1. (010) Fe2Ir surface (Cmcm, No. 63), 13.2 Å thin film: DFT-PBEsol (remark: not the ground state; doubtful) density of states within about 0.2 eV of the Fermi level 1.256 states/eV per atom, spin polarisation near the Fermi level -10.56 %, largest spin moment on one atom 2.352 μB